First-principles data

With PBE, we obtain for NaLiSbNbO6 in R3 a hole mass (harmonic mean over directions) of 5.366 m_e. Calculations on ordered W0.25Mo0.75Te2 in Pmm2 with rev-vdW-DF2 (remark: doubtful) yield a hole mass (harmonic mean over directions) of 1.500 m_e. With PBE, we obtain for Sn2GeSiO8 in C2 (remark: doubtful) a hole mass (harmonic mean over directions) of 4.653 m_e. With PBEsol, we obtain for baddeleyite-type NbNO in P21/c (+3% biaxial strain in the (001) plane) (remark: doubtful) a hole mass (harmonic mean over directions) of 1.142 m_e and an energy relative to the unstrained cell of 26.79 meV/atom. With PBE, we obtain for YTaO4 in P-4m2 a hole mass (harmonic mean over directions) of 1.396 m_e. With GLLB-SC, we obtain for ordered CdS0.5Se0.5 in P3m1 a hole mass (harmonic mean over directions) of 0.387 m_e. Calculations on CuBiO2 in Pnma with PBEsol yield a hole mass (harmonic mean over directions) of 2.224 m_e. With PBE, we obtain for ordered W0.5Mo0.5O3 in Pmm2 (+1% biaxial strain in the (010) plane) (remark: doubtful: the gap is so narrow that the bands may be inverted) a hole mass (harmonic mean over directions) of 1.714 m_e. Calculations on AlInGa4N6 in Cm (+1.5% shear strain between [100] and [010]) with PBE yield a hole mass (harmonic mean over directions) of 0.450 m_e, an energy relative to the unstrained cell of 0.816 meV/atom and a shear stress of 1.435 GPa. With PBE, we obtain for ordered Hf0.5Ti0.5O2 in P-42_1m (-0.5% uniaxial strain along [100]) a hole mass (harmonic mean over directions) of 2.460 m_e, an energy relative to the unstrained cell of 0.153 meV/atom and a uniaxial stress, positive in tension of -0.702 GPa. Calculations on Cu2InGaO4 in C2/m (at 5 GPa) with r2SCAN (remark: doubtful) yield a hole mass (harmonic mean over directions) of 2.842 m_e. With PBE, we obtain for In2Ga5AlN8 in Cm (+1.5% biaxial strain in the (100) plane) a hole mass (harmonic mean over directions) of 0.378 m_e, an energy relative to the unstrained cell of 5.627 meV/atom and a mean in-plane stress, positive in tension of 4.606 GPa. Calculations on Ba3Sn2 in P43212 with PBE+D3(BJ) yield a hole mass (harmonic mean over directions) of 0.834 m_e. With PBE, we obtain for Ca2ScTaO6 in P4/mmm (remark: doubtful) a hole mass (harmonic mean over directions) of 1.425 m_e. Calculations on ordered AlP0.25As0.75 in Pmm2 (+0.75% biaxial strain in the (001) plane) with RPBE yield a hole mass (harmonic mean over directions) of 0.256 m_e, an energy relative to the unstrained cell of 0.870 meV/atom and a mean in-plane stress, positive in tension of 0.807 GPa. With r2SCAN, we obtain for reidite (zirconium silicate) in I4_1/a (+1% biaxial strain in the (100) plane) a hole mass (harmonic mean over directions) of 1.475 m_e.